First-principles data

Task: estimate the DFT (r2SCAN) result for Zn4P6ON12 (I-43m).
Answer: upper limit of the phonon spectrum 1156 cm-1, highest zone-centre LO frequency 1156 cm-1, average phonon frequency 557 cm-1, Debye temperature θ<sub>D</sub> from the average phonon frequency 1068 K, widest gap in the phonon density of states 25 cm-1 and zero-point energy (ZPE) 103.6 meV per atom